{"formula": "CuAl7", "sg": "#12", "xc": "r²SCAN", "average DOS within approximately ±0.4 eV of the Fermi level [states/eV per atom]": 0.351}
{"formula": "RuCuAl2(110) surface", "sg": "#67", "case": "film thickness 4.3 Å", "xc": "GGA-PBE", "surface energy per unit area [J/m²]": 1.58}
{"formula": "silver thioarsenate (Ag3AsS4)", "sg": "#215", "case": "neutral As_S, 32-atom host supercell, chemical potentials taken from the elemental phases", "xc": "GGA-PBE", "formation energy E_f [eV]": 0.99}
{"formula": "L12 LaPd3", "sg": "Pm-3m", "case": "(111) surface, 9.8 Å film", "xc": "GGA-PBE", "surface energy per unit area [J/m²]": 1.08}
{"formula": "Cs2O", "sg": "R-3m", "case": "(11-20) surface, 6.4 Å film", "experiment": "bulk Cs2O (R-3m): band gap 2.0 eV (approximate)", "xc": "HSE06@PBE", "calculated VBM–CBM gap [eV]": 1.85}
{"formula": "HfPtS4", "sg": "P2/m", "case": "sheet, 1 layer", "xc": "HSE", "calculated VBM–CBM gap [eV]": 1.59}
{"formula": "ScTaC2", "sg": "#166", "case": "S_C, on 1 of 14 sublattice sites", "xc": "GGA-PBEsol", "average DOS within approximately ±0.4 eV of the Fermi level [states/eV per atom]": 0.166}
{"formula": "Ni3Sn(100) surface", "sg": "#59", "case": "film thickness 8.4 Å", "xc": "GGA-PBE", "E_vac − EF [eV]": 4.83}
{"formula": "strontium hydride (SrH2)", "case": "(001)-oriented film, around 14 Å in thickness", "xc": "HSE", "calculated VBM–CBM gap [eV]": 3.84}
{"formula": "Sc2TiSiO7", "sg": "#8", "xc": "GGA-PBE", "VRH shear modulus G [GPa]": 57.11, "VRH-averaged elastic modulus E [GPa]": 151.0, "polycrystalline Poisson's ratio ν (Hill average)": 0.322, "polycrystalline longitudinal sound velocity [km s⁻¹]": 8.082, "transverse sound velocity vt of the polycrystalline aggregate [km s⁻¹]": 4.144}
{"formula": "iron (Fe)", "case": "(001)-oriented film, approximately 10 Å thick, with Mn on the outermost Fe sites", "xc": "GGA-PBE", "E_vac − EF [eV]": 3.83}
{"formula": "Ba2SnTiO6", "sg": "#225", "xc": "r²SCAN", "calculated max. energy gap near EF [eV]": 3.413, "calculated E_gap (HOMO-LUMO) [eV]": 3.413}
{"formula": "orthorhombic MgSiN2", "sg": "Pna21", "case": "(100) surface, 13.2 Å film", "xc": "GGA-PBEsol", "E_vac − E_CBM [eV]": 2.58}
{"formula": "gallium arsenide (GaAs)", "sg": "#166", "experiment": "GaAs (phase not stated): band gap 1.43 eV (low-temperature grown)", "xc": "mBJ", "calculated max. energy gap near EF [eV]": 0.824, "calculated E_gap (HOMO-LUMO) [eV]": 0.824}
{"formula": "InAlN2(010) surface", "sg": "#33", "case": "film thickness 10.0 Å", "xc": "r²SCAN", "surface energy per unit area [J/m²]": 1.96}
{"formula": "WN", "sg": "P63mc", "case": "(10-10) surface, 10.0 Å film", "xc": "r²SCAN", "remark": "doubtful: it includes the strain energy of another functional's geometry", "surface energy per unit area [J/m²]": 1.09}
{"formula": "W3MoSe6Te2", "sg": "P-6m2", "case": "neutral W interstitial, 36-atom cell, from the pure elements", "xc": "PET-OMat-S (machine-learned potential)", "remark": "doubtful: it includes the strain energy of another functional's geometry", "formation energy E_f [eV]": 3.49}
{"formula": "Li2PbGeS4(100) surface", "sg": "#121", "case": "film thickness 9.7 Å", "xc": "GGA-PBEsol", "surface energy per unit area [J/m²]": 0.43}
{"formula": "CdZn3Se3Te", "sg": "#25", "case": "Cl_Se (site 2 of 3), on 1 of 12 sublattice sites", "xc": "GGA-PBE", "calculated max. energy gap near EF [eV]": 0.669, "calculated E_gap (HOMO-LUMO) [eV]": 0.000}
{"formula": "Ti2Ga(10-10) surface", "sg": "#194", "case": "film thickness 7.7 Å", "xc": "GGA-PBEsol", "E_vac − EF [eV]": 3.93}
{"formula": "MnAu2Al", "sg": "#225", "experiment": "a = 6.36 Å (L21, 298 K)", "xc": "GGA-PBEsol", "a-axis length [angstrom]": 6.314, "calculated density [g/cm³]": 12.56, "average nearest-neighbor distance ⟨dNN⟩ [angstrom]": 2.734, "minimum distance between any two atoms [angstrom]": 2.734}
{"formula": "B1 yttrium monosulfide(001) surface", "case": "film thickness 10.9 Å", "xc": "GGA-PBEsol", "average DOS within approximately ±0.2 eV of the Fermi level [states/eV per atom]": 0.488}
{"formula": "Ga2SbBi", "sg": "R3m", "xc": "PBE+D3", "remark": "doubtful: it includes the strain energy of another functional's geometry", "enthalpy of formation [eV/atom]": -0.08}
{"formula": "W2Mo2S5Se3", "sg": "#156", "case": "neutral V_Mo (site 2 of 2), 36-atom host supercell", "xc": "r2SCAN+D3(BJ)", "remark": "doubtful", "total spin magnetic moment of the cell [μB]": 0.160, "max. atomic spin moment ms [μB]": 0.060}